DFT results

1. Ti2NiAu (space group P4mm): PBEsol (remark: without LO-TO splitting) top optical phonon 301 cm-1